* NbSe2, sheet, two layers, turned 180°, Se over Nb: rev-vdW-DF2 density of states within about 0.2 eV of the Fermi level 0.926 states/eV per atom, binding energy of the two layers 0.378 J/m²